DFT results

We ran transition-state theory on r2SCAN+rVV10 (no better than guessing on published processes) on the initial uptake of MoF6 with no inhibitor on θ-TaN(0001), with a full layer of NH in the places of the next N versus amorphous Si3N4 with 4.3 NH2 and 4.3 NH per nm² (P_prec = 10 Pa) (remark: this method missed its lab check on sticking probabilities; first steps on ideal surfaces, not a film's selectivity; one patch of a glass that a learned potential made; the slab has a lower form; this approach missed its lab check on selectivity; uptake on NH-covered TaN may be too high) and found that its log10 of the uptake rate on NH-covered TaN over that on Si3N4 at 250 °C is 0.2 and its log10 of the uptake rate on NH-covered TaN over that on Si3N4 at 550 °C is -1.5.